Simulation summary

| crystal | space group | system | functional | remark | result | measured |
|---|---|---|---|---|---|---|
| Cu3GaN | Pm-3m | at 10 GPa | DFT (PBE) | - | density of states within about 0.2 eV of the Fermi level 0.369 states/eV per atom | - |
| Mn3AlC | Pm-3m | - | DFT (PBEsol) | - | density of states within about 0.2 eV of the Fermi level 0.734 states/eV per atom; spin polarisation near the Fermi level -37.61 %; largest spin moment on one atom 1.275 μB | ordered moment 1.25 μB (perovskite type, for Mn) |
| LaYCu2Sb4 | P4mm, #99 | (110)-plane biaxial strain: -2.4% | DFT (PBEsol) | - | density of states within about 0.2 eV of the Fermi level 0.306 states/eV per atom; mean in-plane stress, positive in tension -3.941 GPa | - |
| TaTiRu2 | P4/mmm, #123 | - | LAK | - | density of states within about 0.2 eV of the Fermi level 0.664 states/eV per atom; mean Fermi velocity 3.321 10⁵ m/s | - |
| CoPtAl2 | P4/mmm, #123 | keeping the CoNiAl2 lattice | DFT (LDA) | - | density of states within about 0.2 eV of the Fermi level 0.613 states/eV per atom; mean Fermi velocity 4.048 10⁵ m/s; spin polarisation near the Fermi level -7.19 %; largest spin moment on one atom 0.366 μB | - |
| ZrSnSe4 | P2/m, #10 | (100) in-plane biaxial strain of +3%, no out-of-plane cell relaxation | DFT (PBE) | doubtful: the k-mesh, or the interpolation on it, may be too coarse | density of states within about 0.2 eV of the Fermi level 0.235 states/eV per atom | - |
| Sr2TiRuO6 | I4/m | +3% uniaxial strain along [001] | DFT (PBEsol) | - | density of states within about 0.2 eV of the Fermi level 0.276 states/eV per atom; spin polarisation near the Fermi level -60.59 %; largest spin moment on one atom 1.339 μB; energy relative to the unstrained cell 7.513 meV/atom; uniaxial stress, positive in tension 6.928 GPa | - |
| SrGa2H2 | P-3m1, #164 | - | DFT (r2SCAN) | - | density of states within about 0.2 eV of the Fermi level 0.036 states/eV per atom | - |
| WPdGe | P-62m, #189 | - | DFT (PBE) | - | density of states within about 0.2 eV of the Fermi level 0.697 states/eV per atom | - |
| Ag3Ni3In2Sb2 | Pmm2, #25 | - | DFT (PBEsol) | - | density of states within about 0.2 eV of the Fermi level 0.394 states/eV per atom | - |
| SrNi2As2 | P4/nmm, #129 | - | DFT (PBEsol) | - | density of states within about 0.2 eV of the Fermi level 0.643 states/eV per atom | - |
| Li3Al2 | R-3m, #166 | (0001) in-plane biaxial strain of +3%, no out-of-plane cell relaxation | RPBE | - | density of states within about 0.2 eV of the Fermi level 0.213 states/eV per atom; energy relative to the unstrained cell 10.09 meV/atom; mean in-plane stress, positive in tension 3.180 GPa | - |